- monoclinic hafnia (P2$_1$/c), W–vacancy complex (W$_\text{Hf}$–V$_\text{Hf}$), lowest-energy configuration for each charge state: hybrid DFT (HSE06) (remark: the supercell may bias an open shell's anisotropy; not checked against measurements) change in formation energy at a hydrostatic volume change of -1.5% (charge -3, Fermi level at the valence band top) 53 meV, change in formation energy at a hydrostatic volume change of +1.5% (charge -3, Fermi level at the valence band top) -28 meV, change in formation energy at +2% biaxial strain in the (001) plane (charge -3, Fermi level at the valence band top) -338 meV, change in formation energy at -1% strain under uniaxial stress along [100] (charge -3, Fermi level at the valence band top) 132 meV, change in formation energy at +1% strain under uniaxial stress along [100] (charge -3, Fermi level at the valence band top) -141 meV
- Tl (Im-3m), r2SCAN structure: LAK + Boltzmann transport with a constant relaxation time (remark: the same calculation in r2SCAN missed its lab check on Hall coefficients for a constant mean free path; the lattice has imaginary phonons at 295 K in one or more functionals) ordinary weak-field Hall coefficient at 295 K (negative if electron-like) -0.539 ×10⁻¹⁰ m³/C